[r²SCAN] monoclinic Rh₃PtGe₄(001) (Pm, monoclinic): surface formation energy = 1.70 J/m2
[r2SCAN+rVV10] orthorhombic KBaCdPTe (Cmc2₁, orthorhombic): calculated energy gap = 1.16 eV
[r²SCAN] cubic Tl₂Ir₂O₇ (Fd3̄m, cubic): net magnetization = 0.18 μ_B/atom
[r²SCAN] TaW3B4 (Pm), (210) surface (remark: on the TaWB2 side of (210), with the saddle 0.19 eV below the gas): r²SCAN barrier height Eb for dissociative chemisorption of gaseous NH₃ = 0.00 eV
[r²SCAN] orthorhombic Ba₆ZnSnO₂ (Pmma, orthorhombic): calculated density = 5.30 g/cc, E_compound − E_competing phases = 28 meV per atom, energy of cohesion = 3.64 eV per atom, density of states at the Fermi energy = 0.23 per eV per atom
[r2SCAN+U, scaled to measurement] Sr2SbAs3O12 (C2/m), ion: Mn2+, site: Sr: Eem(Mn²⁺) from r²SCAN+U = 2.53 eV
[r2SCAN+rVV10] tetragonal NaTa₄Ni₂₀Cu₄Te₄ (P4/mmm, tetragonal): V/N = 14.5 Å³/atom
[r2SCAN+rVV10] orthorhombic CsHfZrTi₄GaSi₉Te₂ (Pmm2, orthorhombic): average surface energy of the equilibrium crystal shape = 0.60 J/m2, Wulff area fraction of the main facet family = 74 %, flatness of the crystal's equilibrium form = 5.16, Wulff shape elongation = 1, sphericity of the equilibrium crystal shape = 0.59, formation energy E_f of 5 nm NPs = -0.558 eV per atom
[r²SCAN] cubic Mg₃Cu₂Al(110) (Fd3̄m, cubic): surface formation energy = 1.21 J/m2
[HSE] monoclinic Li₃ScHfO₅ (Cm, monoclinic): calculated minimum direct band gap = 6.37 eV
[r2SCAN+rVV10] hexagonal Cu₃Sb(112̄0) (P6₃/mmc, hexagonal): surface formation energy = 1.00 J/m2
[HSE] orthorhombic Ge₇SiO₁₆ (Pmmm, orthorhombic): calculated band gap in the presence of spin-orbit coupling = 4.07 eV